- γ-MgH2 in Pbcn, -0.8% uniaxial strain along [010]: TM mean electron effective mass 0.54 electron masses
- C3H20N4O10 in Fmm2, #42: vdW-DF3-opt2 mean electron effective mass 0.66 electron masses
- Mg2Zn3S2Se3 in Imm2, #44, (010) biaxial strain, ε = -1%: r2SCAN meta-GGA mean electron effective mass 0.19 electron masses
- Sc3Ga2Al2N7 in R3m, #160, under uniaxial strain of -1.2% in the [11-20] direction: HSE06 hybrid DFT (remark: doubtful: the result may have an error that comes from the set-up or the analysis) mean electron effective mass 0.44 electron masses
- CsRbAgP in P21/m, #11: HSE06 hybrid DFT (remark: doubtful) mean electron effective mass 0.48 electron masses
- NaLiZnO2 in P3m1, #156, under uniaxial strain of -1.2% in the [0001] direction: HSEsol mean electron effective mass 0.32 electron masses
- CdSbSe2Cl in C2/m, #12: DFT (PBEsol) mean electron effective mass 0.25 electron masses
- Mg4ZnSSe4 in P1, #1, under uniaxial strain of -3% in the [001] direction, other dimensions fixed: r2SCAN meta-GGA mean electron effective mass 0.21 electron masses
- C3H9IPb in P21/m, #11: SG4 (remark: doubtful) mean electron effective mass 0.77 electron masses
- BeMg7S6Se2 in P3m1: r2SCAN meta-GGA mean electron effective mass 0.28 electron masses
- AlGaSe2 in Cm: DFT-LDA mean electron effective mass 0.15 electron masses
- C6H8FNSe2 in P41, #76: r²SCAN+D3(BJ) (remark: doubtful: the cell isn't fully relaxed) mean electron effective mass 3.40 electron masses